Calculations on an unsupported 6-cation-layer (100) slab cleaved from ferroelectric o-HfO2 (Pca21) (polarization axis c, 1×2 in-plane supercell, no surface passivation, 2 Hf replaced by Dy plus 1 O vacancy per 51 Å², substitution one cation layer below the outermost) with r²SCAN on r²SCAN+rVV10 geometries (remark: not checked against measurements) yield a doping energy per Dy atom, bixbyite Dy2O3 source and m-HfO2 sink of 0.539 eV per Dy and a dopant-induced shift in the vacuum-level step ΔE_vac (dopant side minus far side) of -0.06 eV.
Calculations on an unsupported 6-cation-layer (100) slab cleaved from ferroelectric o-Hf0.5Zr0.5O2 (Pca21) (polar c axis, alternate Hf and Zr layers, 1 × 2 in-plane cell, bare surfaces, 2 Dy-for-Hf substitution and 1 O vacancy per 51 Å² cell, dopants in the outermost cation plane at the face that had the lower vacuum level before doping) with r²SCAN on r²SCAN+rVV10 geometries (remark: not checked against measurements; the doped film is only metastable) yield a doping energy per Dy atom, bixbyite Dy2O3 source and m-HfO2 sink of 0.208 eV per Dy and a doping-induced change in the vacuum-level step (face with the higher undoped vacuum level minus face with the lower) of 0.97 eV.